{"formula": "Be2 S3 Se1 Zn2", "sg": "C2", "xc": "WC", "remark": "doubtful: it includes the strain energy of another functional's geometry", "ΔHf [eV atom⁻¹]": -0.90}
{"formula": "H3 I3 S3 Ti1 Zr2", "sg": "Cm", "xc": "rev-vdW-DF2", "ΔHf [eV atom⁻¹]": -1.16}
{"formula": "beryllium copper antimonide (BeCuSb)", "sg": "R-3m", "xc": "DFT-PBEsol", "ΔHf [eV atom⁻¹]": 0.11}
{"formula": "Ag2 Ba2 S2 Se1", "sg": "C2/m", "xc": "DFT (LDA)", "ΔHf [eV atom⁻¹]": -1.34}
{"formula": "intermetallic ScHf3Ti2", "sg": "P-62m", "xc": "rMS-RPBEl", "ΔHf [eV atom⁻¹]": 0.03}
{"formula": "Cu2GeTe3", "sg": "P31m", "xc": "SOGGA", "ΔHf [eV atom⁻¹]": 0.02, "expt.": "Cu2GeTe3 (phase not stated): formation enthalpy -92 kJ/mol, or -0.159 eV/atom (298 K, EMF)"}
{"formula": "intermetallic BaPd2Sn2", "sg": "C2/m", "xc": "hybrid DFT (HSE06)", "ΔHf [eV atom⁻¹]": -0.83}
{"formula": "ZrHf2S2Se4", "sg": "C2", "xc": "DFT-PBEsol", "remark": "doubtful: it includes the strain energy of another functional's geometry", "ΔHf [eV atom⁻¹]": -1.46}
{"formula": "potassium gold sulfide (KAuS)", "sg": "Cmcm", "xc": "DFT-PBEsol", "ΔHf [eV atom⁻¹]": -0.73}
{"formula": "Hg5 Mg1 S1 Se5", "sg": "Cm", "xc": "N12", "ΔHf [eV atom⁻¹]": -0.24}
{"formula": "InSn2", "sg": "I4/mmm", "xc": "DFT-PBEsol", "remark": "doubtful: it relaxed to a cell whose proportions differ from the given one's by over 8%", "ΔHf [eV atom⁻¹]": -0.01}
{"formula": "Ge2 P6 Si1 Zn3", "sg": "C2", "xc": "r2SCAN+rVV10", "ΔHf [eV atom⁻¹]": -0.28}